crystal	space group	theory	volume [Å³/atom]
RbLiSnCl4	P21/m	r2SCAN+rVV10	27.6